crystal & space group & case & functional & remark & result \\
\hline
rhombohedral LaAlO$_3$ & - & hafnium-calcium pair (Hf$_\text{Al}$–Ca$_\text{La}$), charge 0, atom: Ca with 12 O at 2.45 to 3.06 Å and 1 Al at 3.11 Å, part of the defect & PBEsol ΔSCF on r2SCAN geometries & such values missed their lab check, which had only other elements & Ca 2p core-level binding energy shift relative to substitutional Ca on the La site in charge state -1 0.11 eV \\
monoclinic ZrO2 & P21/c & Ca on Zr's site next to Cl on O's site, charge -1, on the O site with 3 Zr at 2.05 to 2.16 Å, atom: Ca with 6 O at 2.21 to 2.44 Å and 1 Cl at 2.66 Å, part of the defect & HSE06 ΔSCF on r2SCAN geometries & such values missed their lab check, which had only other elements & Ca 2p core-level binding energy shift relative to substitutional Ca on the Zr site in charge state -2 0.53 eV \\